First-principles data

At the HSE06 level, wurtzite GaN doped with 4.17% Yb on the cation sites (zero stress, one Ga₄₆Yb₂N₄₈ special quasirandom structure (SQS)) (remark: not checked against measurements) shows a static dielectric tensor component ε11 = ε22 at constant strain (3 ∥ c) of 9.43 and an ε33^S (static) of 10.55.
At the r2SCAN+rVV10 level, Gd-doped layered hexagonal AlN (16.7% of cation sites, layers held flat) (wz (0001) in-plane lattice, ε∥ = -2%, 1 SQS, Al₄₀Gd₈N₄₈) shows an average Bader charge of Al of 2.49 e, an average Bader charge of Gd of 1.88 e and an average Bader charge of N of -2.39 e.